formula, symmetry, theory, ΔHf [eV/atom]
In3 Ni1 Rh2 Y3, #189, DFT (r2SCAN), -0.76
Ca3Cu3(AsO4)4, C2, DFT (r2SCAN), -1.78
Ga1 In1 S1 Te3 Zn1, #1, r2SCAN+rVV10, -0.53
F5 Ni2, #12, r2SCAN+U, -1.95
B3 Mg2 Rh5, #127, DFT (r2SCAN), -0.56
CsIn2Bi2, I4/mmm, r2SCAN+rVV10, -0.34
Au5 Y1, #189, DFT (r2SCAN), -0.45
Ga2 K1 O6 V1, #15, DFT (r2SCAN), -2.25
La1 Pd1 Si1, #194, DFT (r2SCAN), -0.97
Fe1 Rh5 Sc4, #123, DFT (r2SCAN), -0.88
MgCu5Au6, Immm, DFT (r2SCAN), -0.15
Ag5 Zn1, #189, DFT (r2SCAN), -0.01
Ba1 Cr1 F5, #15, r2SCAN+U, -3.52
Sr2Ti2O5, Cc, r2SCAN+U, -3.17
YAg2In, Fm-3m, DFT (r2SCAN), -0.41
Cu1 F6 Mg1 Pd1, #102, DFT (r2SCAN), -2.32
RbScBr3, P63/mmc, r2SCAN+rVV10, -1.88
Ag2 Cu1 In4, #12, DFT (r2SCAN), -0.03
Ag1 O2 Rh1, #194, DFT (r2SCAN), -0.72
At2 Te2 Zr1, #2, r2SCAN+rVV10, -0.71
Br8 H2 K1 Mo1, #2, r2SCAN+U+rVV10, -0.64
As3 Si1 Zr2, #115, DFT (r2SCAN), -0.90
Al2 Pd2 Ti3, #166, DFT (r2SCAN), -0.58
I6 Sr1 U1, #15, r2SCAN+rVV10, -1.39